Simulation summary

Calculations on BaPbTeSe (P4/mmm, #123) with r2SCAN+rVV10 shifted to the HSE06 gap yield a calculated absorption onset relative to the band gap of 0.30 eV, a direct absorption onset at α = 10 μm⁻¹ of 2.05 eV, a direct-transition absorption coefficient α(589 nm) of 15 per μm and an ideal solar cell efficiency for a 0.5 μm thick absorber with direct absorption only of 22.8 %.

With r2SCAN+rVV10 shifted to the HSE06 gap, we obtain for ordered Rb2Te0.5S0.5 (P4/mmm, #123) a calculated absorption onset relative to the band gap of 0.35 eV, a direct absorption onset at α = 10 μm⁻¹ of 3.63 eV, a direct-transition absorption coefficient α(589 nm) of 0.00 per μm and an ideal solar cell efficiency for a 0.5 μm thick absorber with direct absorption only of 4.3 %.